Calculated properties

PBEsol gives the VPt7 (100) surface in No. 139 (7.8 Å film) a DOS within ~0.2 eV of E_F of 1.046 states/eV per atom and a max. atomic spin moment m_s of 0.000 μ_B.
HSE06 gives Ag2La4HgSn in No. 47 a polycrystalline transverse sound velocity of 1.625 km s⁻¹ and a Debye temperature from elastic constants of 175.8 K.
HSE06 gives Ga substituting for Pt (site 3 of 4) in TiPt4Pd3Si8 in Pm (1 in 8) a DOS within ~0.4 eV of E_F of 0.273 states/eV per atom.
PBEsol gives a (110) slab of TiV2Mo (about 9 Å thick, with Zr for the outermost Ti) an average nearest-neighbor distance of 2.545 Å, a thickness t measured between outermost atomic centres of 7.128 Å and a nearest-neighbor distance between a substituted site and the rest of the film of 2.742 Å.
rVV10 predicts that a free-standing 2D crystal of PdSnSe4 in No. 12 (2 layers) has a cleaving energy of 0.52 J m-2.
r²SCAN gives the Hf5VRu4 (110) surface in No. 123 (6.8 Å film) (remark: doubtful) a specific surface energy of 2.30 J m-2.
r²SCAN gives a neutral N interstitial in Sr4Ca3Au2 in No. 12 (27-atom cell) a maximum host-atom displacement Δr_max of 0.537 Å.
HSE06 predicts that P substituting for Mg in MgVO3 in Cmcm (1 in 6) has a theoretical largest energy gap near the Fermi level of 3.271 eV, a theoretical gap between the highest occupied and lowest unoccupied levels of 3.271 eV, a M_tot per cell of 7 μ_B and a max. atomic spin moment m_s of 1.614 μ_B.